Calculated properties

Q: What does PET-OMat-S (machine-learned potential) give for a neutral Au-on-Cs antisite (site 1 of 3) in Cs3RbAu2P2 in Pm (32-atom cell, from the pure elements)?
A: The defect formation energy is 0.13 eV.

Task: estimate the PET-OMat-S (machine-learned potential) result for a neutral Ge vacancy in Sc2V2Ge2N in I4/mmm (35-atom cell, from the pure elements).
Answer: defect formation energy 2.45 eV

Task: estimate the DFT (PBEsol) result for a V(Sc)^× center in Sc3TlB in Pm-3m (35-atom host supercell, chemical potentials taken from the elemental phases).
Answer: defect formation energy 3.79 eV

Q: What does N12 give for an In(Ga)^× center (site 1 of 2) in ordered In0.5Ga0.5N in Cc (32-atom host supercell, chemical potentials taken from the elemental phases) (remark: doubtful: it includes the strain energy of another functional's geometry)?
A: The defect formation energy is 1.22 eV.